We ran r2SCAN+rVV10 on monolayer PtSe2 on VSe2 and found that its work of separation without relaxation is 0.292 J m⁻², its sheet-to-surface distance is 3.34 Å, its WF of the contact is 5.21 eV and its sheet-induced vacuum level shift is -0.0829 eV.
We ran r2SCAN+rVV10 on monolayer GaTe on Ti(10-10) (remark: the sheet didn't stay whole) and found that its work of separation without relaxation is 4.23 J m⁻², its sheet-to-surface distance is 1.56 Å, its WF of the contact is 3.73 eV and its sheet-induced vacuum level shift is 1.08 eV.
When monolayer MoSe2 on Ru(0001) is calculated with r2SCAN+rVV10, the work of separation without relaxation is 1.49 J m⁻², the sheet-to-surface distance is 2.40 Å, the WF of the contact is 5.07 eV and the sheet-induced vacuum level shift is -0.492 eV.
When monolayer PbI₂/Cu(100) is calculated with r2SCAN+rVV10, the work of separation without relaxation is 0.482 J m⁻², the sheet-to-surface distance is 2.72 Å, the WF of the contact is 4.61 eV and the sheet-induced vacuum level shift is -0.672 eV.
When monolayer HfSe₂/Cr(110) is calculated with r2SCAN+rVV10 (remark: the sheet didn't stay whole), the work of separation without relaxation is 2.43 J m⁻², the sheet-to-surface distance is 2.17 Å, the WF of the contact is 5.03 eV and the sheet-induced vacuum level shift is -0.234 eV.
When monolayer ZrNCl/Ta₂Se is calculated with r2SCAN+rVV10, the work of separation without relaxation is 0.311 J m⁻², the sheet-to-surface distance is 3.26 Å, the WF of the contact is 3.76 eV and the sheet-induced vacuum level shift is 0.983 eV.
We ran r2SCAN+rVV10 on monolayer MoSSe (S side down)/Ga(010) and found that its work of separation without relaxation is 0.478 J m⁻², its sheet-to-surface distance is 2.67 Å, its WF of the contact is 4.82 eV and its sheet-induced vacuum level shift is -0.686 eV.
We ran r2SCAN+rVV10 on monolayer BiOI on Cr(100) and found that its work of separation without relaxation is 1.57 J m⁻², its sheet-to-surface distance is 1.93 Å, its WF of the contact is 4.16 eV and its sheet-induced vacuum level shift is -0.0251 eV.
We ran r2SCAN+rVV10 on monolayer SnS₂/MoSi₂(110) (remark: the sheet didn't stay whole) and found that its work of separation without relaxation is 2.20 J m⁻², its sheet-to-surface distance is 2.36 Å, its WF of the contact is 4.11 eV and its sheet-induced vacuum level shift is 1.07 eV.
When monolayer PtSe₂/Sc(0001) is calculated with r2SCAN+rVV10 (remark: the sheet didn't stay whole), the work of separation without relaxation is 3.70 J m⁻², the sheet-to-surface distance is 1.96 Å, the WF of the contact is 3.65 eV and the sheet-induced vacuum level shift is 1.44 eV.
When monolayer GaS/Co(0001) is calculated with r2SCAN+rVV10, the work of separation without relaxation is 0.858 J m⁻², the sheet-to-surface distance is 2.26 Å, the WF of the contact is 5.09 eV and the sheet-induced vacuum level shift is -0.920 eV.
We ran r2SCAN+rVV10 on monolayer WSSe (S side down)/Td-MoTe₂ and found that its work of separation without relaxation is 0.271 J m⁻², its sheet-to-surface distance is 3.43 Å, its WF of the contact is 4.64 eV and its sheet-induced vacuum level shift is -0.596 eV.
We ran r2SCAN+rVV10 on monolayer ZrS₃/In(101) and found that its work of separation without relaxation is 0.441 J m⁻², its sheet-to-surface distance is 3.17 Å, its WF of the contact is 3.93 eV and its sheet-induced vacuum level shift is 0.785 eV.
When monolayer arsenene/Rh(100) is calculated with r2SCAN+rVV10 (remark: the sheet didn't stay whole), the work of separation without relaxation is 2.72 J m⁻², the sheet-to-surface distance is 2.03 Å, the WF of the contact is 5.19 eV and the sheet-induced vacuum level shift is -0.548 eV.
We ran r2SCAN+rVV10 on monolayer ZrNCl/TiN(100) and found that its work of separation without relaxation is 0.799 J m⁻², its sheet-to-surface distance is 2.77 Å, its WF of the contact is 2.90 eV and its sheet-induced vacuum level shift is 1.72 eV.
We ran r2SCAN+rVV10 on monolayer MoS₂/NiAl(110) and found that its work of separation without relaxation is 0.750 J m⁻², its sheet-to-surface distance is 2.37 Å, its WF of the contact is 4.82 eV and its sheet-induced vacuum level shift is 0.0289 eV.